Calculations on a Nb atom occupying a Ti lattice site (14-fold site) in ordered TiGe₀.₅Si₁.₅ (#13) (doped with 25% niobium) with PBEsol yield a density of states within about 0.4 eV of the Fermi level of 0.290 states/eV per atom.
With PBEsol, we obtain for Nb substituting for Sc in ScHf5 (P-62m) (1 in 6) a substitution energy of 0.67 eV.
With PBE, we obtain for a (110) surface slab of BC₂Sc₂ (roughly 9 Å in thickness, outermost Sc sites occupied by Be) a work function of 5.50 eV.
Calculations on the FeMnNi₂ (110) surface (#99) (thickness t = 5.2 Å) with PBE (remark: doubtful) yield a largest spin moment on one atom of 3.784 μB.